Computed values

HF-adsorbed β-Si3N4(0001) (2.7 HF per nm², starting termination 6.0 F and 6.0 NH per nm²), 1.50 nm² cell
functional: r2SCAN+rVV10
remark: a rebuilt layer, which a real surface needn't reach
mean Bader charge of lifted surface N bonded to 3 H from the added atoms, before modification: -2.01 e
post-modification mean Bader charge, lifted surface N bonded to 3 added H: -1.13 e

hydroxylated bixbyite In2O3(111) slab with 3.4 OH_br per nm² plus 4.5 adsorbed HF per nm², 1.78 nm² cell
functional: r2SCAN+rVV10
remark: a rebuilt layer, which a real surface needn't reach
avg. Bader partial charge prior to modification, surface In binding 1 added F: 1.93 e
post-modification mean Bader charge of surface In bound to 1 added F: 2.00 e
initial mean bond distance to back-bonded O neighbors, intact bonds, for surface In that takes up 1 added F: 2.179 angstrom
⟨d(In–O)⟩ of the intact back bonds after modification for surface In bonded to 1 of the added F atoms: 2.190 angstrom

rearranged form of fluorinated β-Ga2O3(010), with terminal F and bridging F, after replacing 2.2 O per nm² by 2 F each, 1.37 nm² cell
functional: r2SCAN+rVV10
remark: a rebuilt layer, which a real surface needn't reach
avg. Bader partial charge prior to modification, surface Ga binding 1 added F: 2.05 e
post-modification mean Bader charge of surface Ga bound to 1 added F: 2.08 e
pre-modification mean length of intact back-bonds to F and O at surface Ga sites that receive 1 added F: 1.944 angstrom
avg. length of intact Ga–F/Ga–O back bonds, after modification, surface Ga with 1 added F: 1.941 angstrom

(010) surface of NiSi (indexed in Pnma with b as the shortest axis), initially clean, following adsorption of 14.2 chlorine atoms per nm², 1.13 nm² cell
functional: r2SCAN+rVV10
remark: a rebuilt layer, which a real surface needn't reach; the starting surface has a lower form
mean Bader charge of lifted surface Si bonded to 4 Cl from the added atoms, before modification: 0.29 e
post-modification mean Bader charge, lifted surface Si bonded to 4 added Cl: 3.01 e

HF-adsorbed a-InGaZnO4 (1.7 HF/nm², initially bare surface), 1.16 nm² cell
functional: r2SCAN+rVV10
remark: a rebuilt layer, which a real surface needn't reach; one patch of a glass that a learned potential made
avg. Bader partial charge prior to modification, surface O binding 1 added H: -1.20 e
post-modification mean Bader charge of surface O bound to 1 added H: -1.24 e
mean length of the intact back bonds to Ga, In before the modification (surface O bonded to 1 H of the added atoms): 1.865 Å
mean length of the intact back bonds to Ga, In after the modification (surface O bonded to 1 H of the added atoms): 1.939 Å

bare InP(110) following chlorine adsorption, 2.7 × 10¹⁴ cm⁻² Cl added, 1.47 nm² cell
functional: r2SCAN+rVV10
remark: a rebuilt layer, which a real surface needn't reach
avg. Bader partial charge prior to modification, surface P binding 1 added Cl: -0.82 e
post-modification mean Bader charge of surface P bound to 1 added Cl: 0.24 e
initial mean bond distance to back-bonded In neighbors, intact bonds, for surface P that takes up 1 added Cl: 2.509 angstrom
⟨d(P–In)⟩ of the intact back bonds after modification for surface P bonded to 1 of the added Cl atoms: 2.677 angstrom

initially bare wurtzite ZnO(10-10), after replacing 3.0 O per nm² by S, 1.34 nm² cell
functional: r2SCAN+rVV10
avg. Bader partial charge prior to modification, surface Zn binding 1 added S: 1.27 e
post-modification mean Bader charge of surface Zn bound to 1 added S: 1.16 e
initial mean bond distance to back-bonded O neighbors, intact bonds, for surface Zn that takes up 1 added S: 1.959 angstrom
⟨d(Zn–O)⟩ of the intact back bonds after modification for surface Zn bonded to 1 of the added S atoms: 1.952 angstrom

bare AlN(10-10) following hydrogen adsorption, 6.5 × 10¹⁴ cm⁻² H added, 0.93 nm² cell
functional: r2SCAN+rVV10
avg. Bader partial charge prior to modification, surface Al binding 1 added H: 2.43 e
post-modification mean Bader charge of surface Al bound to 1 added H: 2.45 e
initial mean bond distance to back-bonded N neighbors, intact bonds, for surface Al that takes up 1 added H: 1.810 angstrom
⟨d(Al–N)⟩ of the intact back bonds after modification for surface Al bonded to 1 of the added H atoms: 1.903 angstrom

initially bare Ge(100), with buckled dimers (p(2×2)), after adsorbing 18.8 O per nm², 1.28 nm² cell
functional: r2SCAN+rVV10
remark: a rebuilt layer, which a real surface needn't reach
avg. Bader partial charge prior to modification, surface Ge binding 1 added O: -0.05 e
post-modification mean Bader charge of surface Ge bound to 1 added O: 0.72 e
initial mean bond distance to back-bonded Ge neighbors, intact bonds, for surface Ge that takes up 1 added O: 2.457 angstrom
⟨d(Ge–Ge)⟩ of the intact back bonds after modification for surface Ge bonded to 1 of the added O atoms: 2.458 angstrom

4H-SiC(0001), with one H on each top Si atom, after adsorbing 3.1 HF per nm², 0.98 nm² cell
functional: r2SCAN+rVV10
remark: a rebuilt layer, which a real surface needn't reach; on the hexagonally stacked one of this polytype's two terraces
mean Bader charge of lifted surface C bonded to 2 H from the added atoms, before modification: -2.89 e
post-modification mean Bader charge, lifted surface C bonded to 2 added H: -0.75 e
mean bond length before surface treatment for the retained back bonds to silicon of a lifted surface carbon atom binding 2 added H: 1.879 angstrom
mean intact C–Si back-bond length after modification for a raised surface C atom bound to 2 added H: 1.871 angstrom

F-adsorbed Si(100) (θ = 10.2 F/nm², clean starting surface: p(2×2), buckled dimers), 1.18 nm² cell
functional: r2SCAN+rVV10
remark: a rebuilt layer, which a real surface needn't reach
avg. Bader partial charge prior to modification, surface Si binding 1 added F: -0.01 e
post-modification mean Bader charge of surface Si bound to 1 added F: 0.96 e
initial mean bond distance to back-bonded Si neighbors, intact bonds, for surface Si that takes up 1 added F: 2.352 angstrom
⟨d(Si–Si)⟩ of the intact back bonds after modification for surface Si bonded to 1 of the added F atoms: 2.367 angstrom

a rearranged form of amorphous Al2O3 with F, after replacing 2.7 O per nm² by 2 F each, 1.11 nm² cell
functional: r2SCAN+rVV10
remark: one patch of a glass that a learned potential made
avg. Bader partial charge prior to modification, surface Al binding 1 added F: 2.59 e
post-modification mean Bader charge of surface Al bound to 1 added F: 2.61 e
pre-modification mean length of intact back-bonds to F and O at surface Al sites that receive 1 added F: 1.844 angstrom
avg. length of intact Al–F/Al–O back bonds, after modification, surface Al with 1 added F: 1.859 angstrom

fluorinated MgO(111) surface (13.1 bridging F/nm²) after substitution of 1.1 O/nm² with 2 F per O, 0.92 nm² cell
functional: r2SCAN+rVV10
remark: a rebuilt layer, which a real surface needn't reach
avg. Bader partial charge prior to modification, surface Mg binding 1 added F: 1.75 e
post-modification mean Bader charge of surface Mg bound to 1 added F: 1.76 e
pre-modification mean length of intact back-bonds to F and O at surface Mg sites that receive 1 added F: 2.066 angstrom
avg. length of intact Mg–F/Mg–O back bonds, after modification, surface Mg with 1 added F: 2.044 angstrom

Al(100) + 9.4 Cl/nm² (adsorbed on the bare surface), 1.27 nm² cell
functional: r2SCAN+rVV10
remark: a rebuilt layer, which a real surface needn't reach
avg. Bader partial charge prior to modification, surface Al binding 1 added Cl: 0.00 e
initial mean bond distance to back-bonded Al neighbors, intact bonds, for surface Al that takes up 1 added Cl: 2.843 angstrom
⟨d(Al–Al)⟩ of the intact back bonds after modification for surface Al bonded to 1 of the added Cl atoms: 2.799 angstrom

Cl/ML-MoS2 at 2.9 Cl per nm², 1.40 nm² cell
functional: r2SCAN+rVV10
remark: a rebuilt layer, which a real surface needn't reach; this coverage is unstable against its neighbours, or a lower structure was missed
avg. Bader partial charge prior to modification, surface Mo binding 1 added Cl: 1.33 e
post-modification mean Bader charge of surface Mo bound to 1 added Cl: 1.41 e
initial mean bond distance to back-bonded S neighbors, intact bonds, for surface Mo that takes up 1 added Cl: 2.403 angstrom
⟨d(Mo–S)⟩ of the intact back bonds after modification for surface Mo bonded to 1 of the added Cl atoms: 2.393 angstrom

Cu(111) + 18.2 S/nm² (adsorbed on the bare surface), 0.66 nm² cell
functional: r2SCAN+rVV10
remark: a rebuilt layer, which a real surface needn't reach
avg. Bader partial charge prior to modification, surface Cu binding 1 added S: 0.02 e
post-modification mean Bader charge of surface Cu bound to 1 added S: 0.13 e
initial mean bond distance to back-bonded Cu neighbors, intact bonds, for surface Cu that takes up 1 added S: 2.515 angstrom
⟨d(Cu–Cu)⟩ of the intact back bonds after modification for surface Cu bonded to 1 of the added S atoms: 2.537 angstrom